## the aqueous oxidation of the Si-Si bond of Si(SiH3)(OH)2-SiH3 (a cluster model of silicon) by H2SO5, 3 further explicit waters, etchant at 1 mol/L, its parts already together, one-step oxidation
LC-ωPBE-D3(BJ)/SMD//B3LYP-D4 results
remark: this method missed its lab check
ΔG‡ (separated-reactant reference), 2 Si-O bonds form while Si-Si and O-O break and 2 H transfer, 25 °C: 102.7 kJ/mol

## Ge–Ge bond oxidation in GeH2(GeH3)-GeH3 (a germanium cluster model) by H2O2 in aqueous solution, concerted (one-step) oxidation with 1 M etchant and no further explicit water molecules
r2SCAN-D4/SMD//B3LYP-D4 results
remark: this method missed its lab check; a closed shell was kept, though an open one is lower
Gibbs free energy of activation from the separated reactants, 2 × Ge–O formed, Ge–Ge and O–O broken, H transferred, T = 25 °C: 114.3 kJ/mol